Simulation summary

[r2SCAN+rVV10 shifted to the HSE06 gap] Rb2UGeTe4 (P2/m): calculated onset above band gap = 0.40 eV, onset of direct absorption at 10 per μm = 2.29 eV, direct absorption at 589 nm = 5.1 per μm, efficiency of an ideal solar cell 0.5 μm thick by direct absorption = 20.1 %
[r2SCAN shifted to the HSE06 gap] Ca4As2S (I-42d): calculated onset above band gap = 0.13 eV, onset of direct absorption at 10 per μm = 2.79 eV, direct absorption at 589 nm = 0.00 per μm, efficiency of an ideal solar cell 0.5 μm thick by direct absorption = 12.0 %
[r2SCAN shifted to the HSE06 gap] CuRhO2 (P6_3/mmc): calculated onset above band gap = 0.75 eV, onset of direct absorption at 10 per μm = 3.13 eV, direct absorption at 589 nm = 0.00 per μm, efficiency of an ideal solar cell 0.5 μm thick by direct absorption = 3.2 %
[r2SCAN+rVV10 shifted to the HSE06 gap] Zn3AsAt3 (Pm): calculated onset above band gap = 0.06 eV, onset of direct absorption at 10 per μm = 3.06 eV, direct absorption at 589 nm = 2.4 per μm, efficiency of an ideal solar cell 0.5 μm thick by direct absorption = 23.2 %
[r2SCAN+rVV10 shifted to the HSE06 gap] CaIrF6 (C2/m): calculated onset above band gap = 0.25 eV, onset of direct absorption at 10 per μm = 5.30 eV, direct absorption at 589 nm = 0.00 per μm, efficiency of an ideal solar cell 0.5 μm thick by direct absorption = 7.1 %
[r2SCAN+rVV10 shifted to the HSE06 gap] In2S5 (C2/c): calculated onset above band gap = 0.08 eV, onset of direct absorption at 10 per μm = 3.02 eV, direct absorption at 589 nm = 1.5 per μm, efficiency of an ideal solar cell 0.5 μm thick by direct absorption = 21.0 %
[r2SCAN+rVV10 shifted to the HSE06 gap] Rb3CeAc2Te6 (C2/m): calculated onset above band gap = 1.31 eV, onset of direct absorption at 10 per μm = 4.23 eV, direct absorption at 589 nm = 0.00 per μm, efficiency of an ideal solar cell 0.5 μm thick by direct absorption = 1.1 %
[r2SCAN+rVV10 shifted to the HSE06 gap] SrCa2US6 (R3): calculated onset above band gap = 0.07 eV, onset of direct absorption at 10 per μm = 2.92 eV, direct absorption at 589 nm = 0.00 per μm, efficiency of an ideal solar cell 0.5 μm thick by direct absorption = 9.2 %
[r2SCAN+U+rVV10 shifted to the HSE06 gap] WSe6ICl6 (P-1): calculated onset above band gap = 0.16 eV, onset of direct absorption at 10 per μm = 1.93 eV, direct absorption at 589 nm = 18 per μm, efficiency of an ideal solar cell 0.5 μm thick by direct absorption = 26.8 %
[r2SCAN shifted to the HSE06 gap] InCr5Se8 (Cm): calculated onset above band gap = 0.26 eV, onset of direct absorption at 10 per μm = 1.39 eV, direct absorption at 589 nm = 30 per μm, efficiency of an ideal solar cell 0.5 μm thick by direct absorption = 23.9 %
[r2SCAN+U shifted to the HSE06 gap] Bi3MnO7 (Pm): calculated onset above band gap = 0.09 eV, onset of direct absorption at 10 per μm = 1.89 eV, direct absorption at 589 nm = 7.4 per μm, efficiency of an ideal solar cell 0.5 μm thick by direct absorption = 30.7 %
[r2SCAN shifted to the HSE06 gap] BaRu(BO3)2 (R-3): calculated onset above band gap = 0.19 eV, onset of direct absorption at 10 per μm = 2.10 eV, efficiency of an ideal solar cell 0.5 μm thick by direct absorption = 14.6 %
[r2SCAN shifted to the HSE06 gap] CsZnRuF6 (Imma): calculated onset above band gap = 0.31 eV, onset of direct absorption at 10 per μm = 4.23 eV, direct absorption at 589 nm = 0.00 per μm, efficiency of an ideal solar cell 0.5 μm thick by direct absorption = 1.5 %
[r2SCAN+U shifted to the HSE06 gap] Cr2P5O16 (P2/c): calculated onset above band gap = 0.00 eV, onset of direct absorption at 10 per μm = 0.75 eV, direct absorption at 589 nm = 2.8 per μm, efficiency of an ideal solar cell 0.5 μm thick by direct absorption = 15.4 %
[r2SCAN+rVV10 shifted to the HSE06 gap] CsLiLa2Se4 (Cmcm): calculated onset above band gap = 0.47 eV, onset of direct absorption at 10 per μm = 3.22 eV, direct absorption at 589 nm = 0.00 per μm, efficiency of an ideal solar cell 0.5 μm thick by direct absorption = 5.4 %
[r2SCAN+U shifted to the HSE06 gap] double perovskite Sr2NiIrO6 (P2_1/c): calculated onset above band gap = 0.03 eV, onset of direct absorption at 10 per μm = 2.30 eV, direct absorption at 589 nm = 4.8 per μm, efficiency of an ideal solar cell 0.5 μm thick by direct absorption = 21.8 %
[r2SCAN+U shifted to the HSE06 gap] Na2TiO2F (C2/m): calculated onset above band gap = 0.12 eV, onset of direct absorption at 10 per μm = 2.95 eV, direct absorption at 589 nm = 0.00 per μm, efficiency of an ideal solar cell 0.5 μm thick by direct absorption = 10.7 %
[r2SCAN+U+rVV10 shifted to the HSE06 gap] KTlMoCl6 (P-31c): calculated onset above band gap = 0.76 eV, onset of direct absorption at 10 per μm = 2.93 eV, direct absorption at 589 nm = 0.16 per μm, efficiency of an ideal solar cell 0.5 μm thick by direct absorption = 14.9 %
[r2SCAN+rVV10 shifted to the HSE06 gap] Ag3IBr2 (Imm2): calculated onset above band gap = 0.03 eV, onset of direct absorption at 10 per μm = 4.04 eV, direct absorption at 589 nm = 0.00 per μm, efficiency of an ideal solar cell 0.5 μm thick by direct absorption = 14.1 %
[r2SCAN shifted to the HSE06 gap+SOC] CaBi2O4 (R3m): calculated onset above band gap = 0.49 eV, onset of direct absorption at 10 per μm = 2.95 eV, direct absorption at 589 nm = 0.00 per μm, efficiency of an ideal solar cell 0.5 μm thick by direct absorption = 9.7 %
[r2SCAN+U shifted to the HSE06 gap] CrVO4 (Imma): calculated onset above band gap = 0.47 eV, onset of direct absorption at 10 per μm = 2.93 eV, direct absorption at 589 nm = 0.00 per μm, efficiency of an ideal solar cell 0.5 μm thick by direct absorption = 8.5 %
[r2SCAN shifted to the HSE06 gap] BaRh(BO3)2 (R-3): calculated onset above band gap = 0.12 eV, onset of direct absorption at 10 per μm = 2.63 eV, direct absorption at 589 nm = 6.3 per μm, efficiency of an ideal solar cell 0.5 μm thick by direct absorption = 25.5 %
[r2SCAN+rVV10 shifted to the HSE06 gap] Rb2K2ZnAs2 (R-3m): calculated onset above band gap = 0.78 eV, onset of direct absorption at 10 per μm = 2.73 eV, direct absorption at 589 nm = 0.57 per μm, efficiency of an ideal solar cell 0.5 μm thick by direct absorption = 13.9 %
[r2SCAN+rVV10 shifted to the HSE06 gap] AuSeBr (Pnma): calculated onset above band gap = 0.54 eV, onset of direct absorption at 10 per μm = 1.86 eV, direct absorption at 589 nm = 20 per μm, efficiency of an ideal solar cell 0.5 μm thick by direct absorption = 17.6 %
[r2SCAN shifted to the HSE06 gap] Y2BiRuO8 (Cmmm): calculated onset above band gap = 0.05 eV, onset of direct absorption at 10 per μm = 2.72 eV, direct absorption at 589 nm = 1.6 per μm, efficiency of an ideal solar cell 0.5 μm thick by direct absorption = 21.0 %
[r2SCAN+rVV10 shifted to the HSE06 gap] Fr3KH4 (Cmmm): calculated onset above band gap = 0.24 eV, onset of direct absorption at 10 per μm = 3.71 eV, direct absorption at 589 nm = 0.00 per μm, efficiency of an ideal solar cell 0.5 μm thick by direct absorption = 6.8 %
[r2SCAN+rVV10 shifted to the HSE06 gap] NaNpH2Cl8 (P-1): calculated onset above band gap = 0.88 eV, onset of direct absorption at 10 per μm = 3.61 eV, direct absorption at 589 nm = 0.00 per μm, efficiency of an ideal solar cell 0.5 μm thick by direct absorption = 3.3 %
[r2SCAN+rVV10 shifted to the HSE06 gap] SrBiBS4 (C2/m): calculated onset above band gap = 0.34 eV, onset of direct absorption at 10 per μm = 3.06 eV, direct absorption at 589 nm = 0.00 per μm, efficiency of an ideal solar cell 0.5 μm thick by direct absorption = 7.3 %
[r2SCAN+rVV10 shifted to the HSE06 gap] K2CeHo2S6 (C2/m) (remark: 4f levels left out): calculated onset above band gap = 0.17 eV, onset of direct absorption at 10 per μm = 2.86 eV, direct absorption at 589 nm = 0.00 per μm, efficiency of an ideal solar cell 0.5 μm thick by direct absorption = 8.7 %
[r2SCAN+rVV10 shifted to the HSE06 gap] FrKSe5 (Cm): calculated onset above band gap = 0.23 eV, onset of direct absorption at 10 per μm = 2.21 eV, direct absorption at 589 nm = 4.8 per μm, efficiency of an ideal solar cell 0.5 μm thick by direct absorption = 20.0 %
[r2SCAN+rVV10 shifted to the HSE06 gap] LaGaTe2 (R-3m): calculated onset above band gap = 1.19 eV, onset of direct absorption at 10 per μm = 2.41 eV, direct absorption at 589 nm = 3.7 per μm, efficiency of an ideal solar cell 0.5 μm thick by direct absorption = 6.3 %
[r2SCAN shifted to the HSE06 gap] Cs2K2Cd3O5 (P-1): calculated onset above band gap = 0.05 eV, onset of direct absorption at 10 per μm = 3.32 eV, direct absorption at 589 nm = 0.00 per μm, efficiency of an ideal solar cell 0.5 μm thick by direct absorption = 9.7 %